We ran PBEsol on HSE06 geometries on a pair made of P substituting for Si and C substituting for N (P_Si–C_N) in β-trisilicon tetranitride (space group P6₃/m) (charge +1, spin 1/2, on the N site with 3 Si at a mean 1.73 Å, about Cs symmetry, nucleus: N with 3 Si at 1.73 Å, 2.88 Å from the atom with the most spin, mean of 2 alike) and found that its isotropic ¹⁴N hyperfine coupling a is 0.81 MHz, its axial ¹⁴N hyperfine coupling b (A∥ = a + 2b) is 0.85 MHz, its quadrupole coupling eQVzz/h of ¹⁴N is -2.10 MHz and its net spin on the atom (in its Voronoi cell) is 0.013 electrons.